- NbPd$_{4}$ (I4/m): PBEsol second-order elastic constant C$_{33}$ 289.9 GPa, second-order elastic constant C$_{44}$ 112.9 GPa, Poisson's ratio (Hill) 0.338, isotropic aggregate V$_{P}$ 5.301 km s⁻¹, shear sound speed (polycrystalline) 2.625 km s⁻¹, Debye temperature from elastic constants 356.3 K
- ordered PbGe$_{0.5}$Sn$_{0.5}$ (P-4m2): r²SCAN+rVV10 density of states within about 0.2 eV of the Fermi energy 0.168 states/eV per atom, average Fermi velocity 6.731 10⁵ m/s
- RbPSe$_{3}$ (Immm), fixed RbPS$_{3}$ cell: HSEsol theoretical direct gap E$_{g}$,dir 1.151 eV
- Ga2Al3As3Sb2 (Imm2): PET-MAD-S 1.6 (machine-learned potential) (remark: without LO-TO splitting) ω$_{max}$(Γ) 368 cm⁻¹